{"formula": "Bi4Se4IBr3", "sg": "Pm", "xc": "rev-vdW-DF2", "formation energy from the elements [eV/atom]": -0.64}